Simulation summary

With r2SCAN, we obtain for MoRhTa₄ (P4/mmm, tetragonal) an average volume per atom of 16.8 A^3/atom.

Calculations on PaU2O8 (Pmma) with r2SCAN yield an average volume per atom of 15.5 A^3/atom.

Calculations on K₄NpS₅ (I4/m, tetragonal) with r2SCAN+rVV10 yield an average volume per atom of 27.9 A^3/atom.

Calculations on Li4Ho3SbSe8 (R-3m) with r2SCAN yield an average volume per atom of 23.0 A^3/atom.

Calculations on AsPt₄Sb₃Sr₂ (P4̄m2, tetragonal) with r2SCAN yield an average volume per atom of 22.6 A^3/atom.

With r2SCAN+rVV10, we obtain for Cl₄SnSr (I4̄m2, tetragonal) an average volume per atom of 34.3 A^3/atom.

Calculations on B₆Hf₂W (P6/mmm, hexagonal) with r2SCAN yield an average volume per atom of 9.5 A^3/atom.

Calculations on Ba9Ta2(N3)N9 (P-1) with r2SCAN yield an average volume per atom of 21.1 A^3/atom.

Calculations on C₂SSc₄Zn (P6̄m2, hexagonal) with r2SCAN yield an average volume per atom of 16.3 A^3/atom.

Calculations on MgNb₃S₆ (P6₃22, hexagonal) with r2SCAN yield an average volume per atom of 18.9 A^3/atom.

With r2SCAN+U+rVV10, we obtain for Cl₉Cs₃Hg₂Mn (R3̄m, rhombohedral) an average volume per atom of 29.4 A^3/atom.

With r2SCAN+rVV10, we obtain for K₄La₃S₈U (R3̄m, rhombohedral) an average volume per atom of 28.3 A^3/atom.

Calculations on Rb3Ba2NpS6 (C2/m) with r2SCAN+rVV10 yield an average volume per atom of 31.5 A^3/atom.

With r2SCAN+rVV10, we obtain for B₅H₁₁ (P2₁/c, monoclinic) an average volume per atom of 8.5 A^3/atom.

With r2SCAN, we obtain for H₉KMnNa (Pnma, orthorhombic) an average volume per atom of 9.3 A^3/atom.

With r2SCAN, we obtain for Fe₆Ge₆Y (Cmcm, orthorhombic) an average volume per atom of 14.3 A^3/atom.